DFT results

| compound | symmetry | method | result |
|---|---|---|---|
| C24H24B2O6 | P-1 | r2SCAN+rVV10 shifted to the HSE06 gap | direct-transition absorption onset at α = 1 × 10⁴ cm⁻¹ 3.92 eV; calculated absorption onset relative to the band gap 0.00 eV; direct-transition absorption onset at α = 10 × 10⁴ cm⁻¹ 3.92 eV; α_direct at λ = 589 nm 0.00 per μm; ideal solar cell efficiency η (thickness L = 0.5 μm, direct absorption) 0.1 % |
| alpha-eucryptite (LiAlSiO4) | R3 | HSE06 | calculated smallest direct gap 7.14 eV; calculated band gap including spin-orbit coupling 7.03 eV |